Computed values

Hf<sub>24</sub>In<sub>7</sub>Ga<sub>8</sub>B<sub>24</sub> (P321), temperature: 1000 by PET-MAD, by classical dynamics => linear thermal expansivity α averaged over 300–1000 K in MD with a foundation potential 10.1 10⁻⁶/K